Computed values

formula	symmetry	case	functional	result
AgAlCd2	F-43m	-	SCAN	cell volume per atom 19 Å^3/atom
AlGaSc2Se6	Cm	-	SevenNet-l3i5+D3(BJ) (machine-learned potential)	formation energy from the elements -1.1 eV atom⁻¹
Mo2NbTe8W	Pm	-	PBE+D3(BJ)	formation energy from the elements -0.3 eV atom⁻¹
Sc3BSn	Pm-3m	+2% uniaxial strain along [111]	r2SCAN meta-GGA	calculated VBM–CBM gap 0.0 eV